DFT results

Q: What does r2SCAN give for a neutral Ta interstitial in Ta [Im-3m] (32-atom cell)?
A: The largest shift of a host atom is 0.596 Å.

Task: estimate the r2SCAN result for a neutral H interstitial in Rb2MnS2 [Ibam] (30-atom cell) (remark: not the ground state).
Answer: largest shift of a host atom 0.456 Å

Task: estimate the PBE result for a neutral Li-on-Se antisite in Li3PS2Se2 [P-421m] (32-atom cell).
Answer: largest shift of a host atom 0.590 Å

Q: What does r2SCAN give for a neutral interstitial Li atom (Li$_{i}$) in NbSi$_{3}$C$_{4}$ [P3m1, No. 156] (32-atom cell)?
A: The largest shift of a host atom is 0.142 Å.

Q: What does PBEsol give for a neutral La interstitial (La$_{i}$) in LaCeCl$_{6}$ [P$\bar{6}$, No. 174] (24-atom cell)?
A: The largest shift of a host atom is 0.393 Å.

Q: What does PBE give for a neutral As interstitial (As$_{i}$) in In$_{5}$As$_{4}$Sb [I$\bar{4}$, No. 82] (30-atom cell)?
A: The largest shift of a host atom is 0.908 Å.

Q: What does PBEsol give for a neutral F interstitial in Mg2BVO6 [R3] (40-atom cell)?
A: The largest shift of a host atom is 1.708 Å.

Q: What does PBEsol give for a neutral Sn interstitial (Sn$_{i}$) in SrSnMoO$_{6}$ [P312, No. 149] (27-atom cell)?
A: The largest shift of a host atom is 2.621 Å.

Q: What does PBEsol give for a neutral interstitial O atom (O$_{i}$) in B20 CoSi [P2$_{1}$3, No. 198] (32-atom cell)?
A: The largest shift of a host atom is 0.189 Å.

Task: estimate the r2SCAN result for a neutral Ti interstitial (Ti$_{i}$) in TiNbAlC [P$\bar{3}$m1, No. 164] (32-atom cell).
Answer: largest shift of a host atom 1.729 Å

Q: What does PBE give for a neutral interstitial Li atom (Li$_{i}$) in BaNb$_{2}$V$_{2}$O$_{11}$ [R$\bar{3}$m, No. 166] (32-atom cell)?
A: The largest shift of a host atom is 0.104 Å.

Task: estimate the PBE+D3(BJ) result for a neutral interstitial Li atom (Li$_{i}$) in Mo$_{2}$Se$_{3}$Te [P3m1, No. 156] (24-atom cell).
Answer: largest shift of a host atom 0.097 Å

Task: estimate the PBEsol result for a neutral O interstitial (O$_{i}$) in WO$_{3}$ [P4/mmm, No. 123] (under +2% of biaxial strain in the (001) plane, 32-atom cell).
Answer: largest shift of a host atom 0.027 Å

Q: What does PBE+D3(BJ) give for a neutral In interstitial (In$_{i}$) in InGa$_{3}$Se$_{3}$S [P3m1, No. 156] (32-atom cell)?
A: The largest shift of a host atom is 0.353 Å.

Task: estimate the PBEsol result for a neutral O interstitial in zircon-type LuPO4 [I41/amd] (36-atom cell).
Answer: largest shift of a host atom 0.783 Å

Q: What does r2SCAN give for a neutral Si interstitial (Si$_{i}$) in orthorhombic MgSiN$_{2}$ (32-atom cell)?
A: The largest shift of a host atom is 0.914 Å.

Task: estimate the PBEsol result for a neutral N interstitial in InGa4AlN6 [Cm] (36-atom cell).
Answer: largest shift of a host atom 0.741 Å

Q: What does PBE give for a neutral interstitial Cu atom (Cu$_{i}$) in WZ AlAs (36-atom cell)?
A: The largest shift of a host atom is 0.057 Å.

Q: What does PBEsol give for a neutral O vacancy (next to 2 Hf) in HfZrO4 [P-4m2] (24-atom cell)?
A: The largest shift of a host atom is 0.074 Å.

Task: estimate the r2SCAN result for a neutral vacant F site (Va$_{F}$) (3-fold site) in NaMgF$_{3}$ [Pnma, No. 62] (40-atom cell).
Answer: largest shift of a host atom 0.087 Å

Task: estimate the PBE+D3(BJ) result for a neutral Se interstitial (Se$_{i}$) in WMoSe$_{4}$ [P$\bar{6}$m2, No. 187] (24-atom cell).
Answer: largest shift of a host atom 0.324 Å

Q: What does r2SCAN give for a neutral Pb interstitial (Pb$_{i}$) in PbCdSnTe$_{3}$ [P3m1, No. 156] (24-atom cell)?
A: The largest shift of a host atom is 2.935 Å.

Task: estimate the PBEsol result for a neutral Cd interstitial (Cd$_{i}$) in CdO [Fm$\bar{3}$m, No. 225] (32-atom cell).
Answer: largest shift of a host atom 0.545 Å

Q: What does r2SCAN+D3(BJ) give for a neutral Ga interstitial (Ga$_{i}$) in In$_{3}$GaSe$_{3}$S [P3m1, No. 156] (32-atom cell)?
A: The largest shift of a host atom is 0.266 Å.

Q: What does PBE give for a neutral interstitial O atom (O$_{i}$) in InGaTe$_{2}$ [P2/m, No. 10] (24-atom cell)?
A: The largest shift of a host atom is 0.536 Å.

Q: What does PBEsol give for a neutral H interstitial in alpha-Zr [P63/mmc] (36-atom cell)?
A: The largest shift of a host atom is 0.032 Å.

Task: estimate the r2SCAN result for a neutral vacant O site (Va$_{O}$) (next to 1 Ge) in Hf$_{2}$GeSiO$_{8}$ [C2, No. 5] (24-atom cell).
Answer: largest shift of a host atom 0.336 Å

Task: estimate the PBEsol result for a neutral O interstitial (O$_{i}$) in delafossite CuInO$_{2}$ [R$\bar{3}$m, No. 166] (28-atom cell).
Answer: largest shift of a host atom 0.256 Å

Task: estimate the PBE result for a neutral interstitial C atom (C$_{i}$) in WP [P$\bar{6}$m2, No. 187] (36-atom cell).
Answer: largest shift of a host atom 0.166 Å

Task: estimate the r2SCAN result for a neutral interstitial Cu atom (Cu$_{i}$) in Ag$_{10}$SbPS$_{8}$ [Cm, No. 8] (40-atom cell).
Answer: largest shift of a host atom 0.424 Å

Q: What does PBE+D3(BJ) give for a neutral Hf interstitial (Hf$_{i}$) in Hf$_{2}$SSe$_{2}$Te [P3m1, No. 156] (under +1.2% of biaxial strain in the (0001) plane (on the ordered crystal's own axes), 24-atom cell)?
A: The largest shift of a host atom is 2.654 Å.

Q: What does PBEsol give for a neutral Pt interstitial (Pt$_{i}$) in ZrMoPt$_{4}$Si$_{6}$ [Pm, No. 6] (24-atom cell)?
A: The largest shift of a host atom is 0.522 Å.